DFT results

Ni/Si-terminated NiSi(111) with adsorbed CHOH
functional: r²SCAN+rVV10//rev-vdW-DF2
remark: the same calculation in rev-vdW-DF2 missed its lab check
ΔE_form with CH₄, H₂O and H₂ gases as the energy reference: 1.16 eV

alpha-Al₂O₃ [R3̄c], Ge_{Al} defect, charge 0, spin 1/2, about C3 symmetry, nucleus: Ge with 6 O at 1.97 to 2.12 Å, part of the defect and with the most spin
functional: r²SCAN on HSE06 geometries
remark: this charge is never the stable one; the isotropic part lacks core polarization
isotropic ⁷³Ge hyperfine constant: -1591 MHz
b(⁷³Ge) (hyperfine tensor with A∥ = a + 2b): -0.62 MHz

P42/nmc tetragonal HfO₂, Sr on 9.38% of cation sites, compensating O vacancies on 4.69% of O sites, zero stress, one Hf₂₉Sr₃O₆₁ special quasirandom structure (SQS)
functional: HSE
remark: the same calculation in r2SCAN+rVV10 missed its lab check; the tetragonal cell is distorted, and is tetragonal only on average
mean strain-clamped static permittivity, electronic plus ionic: 27.0
lowest principal static κ at fixed strain: 22.2
middle principal static relative permittivity at fixed strain: 26.2
maximum principal value of the clamped static dielectric tensor (constant strain): 32.5

monoclinic HfO₂ [P2₁/c], N_{O}–Si_{Hf} center, charge +2, spin 1/2, on the O site with 3 Hf at a mean 2.08 Å, about C1 symmetry, nucleus: Si with 4 O at 1.71 to 1.78 Å and 1 N at 1.82 Å, part of the defect, 1.82 Å from the atom with the most spin
functional: r²SCAN on HSE06 geometries
Voronoi spin population of the atom: -0.004 electrons